Q: What does PBE+D3(BJ) give for a neutral Ta interstitial in TaNbW2Se8 (space group P-6m2) (36-atom cell)?
A: The density of states within about 0.4 eV of the Fermi level is 0.397 states/eV per atom.

Task: estimate the DFT (r2SCAN) result for a Pd substitutional on Ni (next to 4 Co, 4 Fe and 4 Ni) in MnFeCo3Ni3 (space group P4mm) (8.33% Pd-doped).
Answer: density of states within about 0.4 eV of the Fermi level 0.729 states/eV per atom, spin polarisation near the Fermi level -58.99 %, net spin moment of the cell 55.07 μB and largest spin moment on one atom 3.523 μB

Task: estimate the rev-vdW-DF2 result for a Bi substitutional on Te (next to 3 Zr) in ZrSnTe4 (space group P-3m1) (6.25% Bi-doped).
Answer: density of states within about 0.4 eV of the Fermi level 0.505 states/eV per atom

Task: estimate the DFT (LDA) result for a Zn substitutional on Al (next to 6 Al and 6 Mg) in Mg3Al4 (space group C2/m) (5% Zn-doped) (remark: doubtful: the cells may differ in a second way, such as a distortion that only some of them made, so their differences needn't come from the stated change).
Answer: density of states within about 0.4 eV of the Fermi level 0.412 states/eV per atom

Q: What does TPSS give for Hf2Se3Te (space group P3m1)?
A: The density of states within about 0.4 eV of the Fermi level is 0.168 states/eV per atom.

Task: estimate the r²SCAN+rVV10 result for a neutral Sb vacancy in SrHfSb2 (space group R-3m) (28-atom cell).
Answer: density of states within about 0.4 eV of the Fermi level 0.341 states/eV per atom

Q: What does DFT (LDA) give for Ti2SiGe (space group C2/m)?
A: The density of states within about 0.4 eV of the Fermi level is 0.666 states/eV per atom.

Q: What does DFT (r2SCAN) give for a neutral Zr vacancy in HfZrTi2N2 (space group Cmmm) (24-atom cell)?
A: The density of states within about 0.4 eV of the Fermi level is 0.553 states/eV per atom.

Task: estimate the DFT-PBE result for a Bi substitutional on Ti in a sheet of titanium diselenide (TiSe2) (25% Bi-doped) (remark: doubtful).
Answer: density of states within about 0.4 eV of the Fermi level 0.361 states/eV per atom

Q: What does DFT-PBE give for a neutral Ti-site vacancy in Ti2MoAl (space group Fm-3m) (32 atoms/cell)?
A: The density of states within about 0.4 eV of the Fermi level is 0.758 states/eV per atom.

Q: What does optB86b-vdW give for a neutral W vacancy in NbWS4 (space group P-6m2) (24-atom cell)?
A: The density of states within about 0.4 eV of the Fermi level is 0.672 states/eV per atom.

Task: estimate the DFT (r2SCAN) result for a neutral C vacancy (next to 2 Mo, 1 Nb and 3 Zr) in Zr2NbMoC4 (space group C2/m) (32-atom cell).
Answer: density of states within about 0.4 eV of the Fermi level 0.336 states/eV per atom

Task: estimate the DFT (r2SCAN) result for a Sc substitutional on Ti in TiTaC (space group Imma) (1 out of 8).
Answer: density of states within about 0.4 eV of the Fermi level 0.587 states/eV per atom

Task: estimate the vdW-DF2 result for an Al substitutional on Fe (site 5 of 6) in Fe3CoPdNi (space group P4mm) (16.7% Al-doped).
Answer: density of states within about 0.4 eV of the Fermi level 0.830 states/eV per atom, spin polarisation near the Fermi level -57.65 %, net spin moment of the cell 17.95 μB and largest spin moment on one atom 2.937 μB

Task: estimate the DFT-PBE result for a Mn substitutional on Ti in TiNbSi4 (space group F222) (1 out of 6).
Answer: density of states within about 0.4 eV of the Fermi level 0.326 states/eV per atom, spin polarisation near the Fermi level 3.40 %, net spin moment of the cell 2.028 μB and largest spin moment on one atom 1.911 μB

Task: estimate the RPBE result for HfZr2TiN4 (space group P4/mmm).
Answer: density of states within about 0.4 eV of the Fermi level 0.395 states/eV per atom